First-principles data

HSE06 predicts that a Si dangling bond (backed by three Si, a centre of the Pb family) near the interface of Si0.75Ge0.25(110)/SiO2 interface with Si0.75Ge0.25 pseudomorphically strained to Si (0.7 Å into the Si0.75Ge0.25 from interface 2, total charge -1, reaction: Si-H + H in a bond of the channel → bare Si + H2) (remark: one path at one site in one model; the bonds that change differ from those named; this method missed its lab check) has an energy of the initial state relative to the neutral dangling bond alone, H2 in the gas and an electron at the conduction edge of Si0.75Ge0.25 of 0.69 eV and an energy of the final state relative to the neutral dangling bond alone, H2 in the gas and an electron at the conduction edge of Si0.75Ge0.25 of 0.56 eV.